Within HSE06, InSbO3 in R3m, rhombohedral (external pressure of 4.5 GPa) is found to have a computed smallest direct gap of 4.866 eV. germanium carbide in P4_2/mnm, tetragonal was studied in HSE06, where its computed smallest direct gap equals 3.216 eV.